Calculated properties

Within r2SCAN meta-GGA, P substituting for Co at the coincidence interface of Si-terminated CoSi2(111) with N-terminated WC-type TaN(0001) (solute substitution for Co at a distance of 1.8 Å from the interface plane, one solute per 0.86 nm², 7:12 surface-cell coincidence, 10.9° rotation, strain on TaN -2.2% and -2.2%) (remark: not checked against measurements; an idealized interface, with no sites tried inside the TaN; a lower structure may exist; the clean interface may be only metastable) is found to have a ΔE_seg from a substitutional site in bulk CoSi2 (negative = attractive) of 0.15 eV.